{"formula": "Y3Si5", "sg": "Fdd2", "xc": "r²SCAN", "mean atomic volume [Å³ per atom]": 20}
{"formula": "Pt₄BaAs₆", "sg": "C2/c, no. 15", "xc": "r²SCAN", "mean atomic volume [Å³ per atom]": 20}
{"formula": "Y5Sb4S", "sg": "C2/m", "xc": "r²SCAN", "magnetization M [Bohr magnetons per atom]": 0.0}
{"formula": "gadolinium disilicate", "sg": "P2₁/c, no. 14", "xc": "BEEF-vdW", "remark": "the magnetic order is undecided", "magnetization M [Bohr magnetons per atom]": 0.0}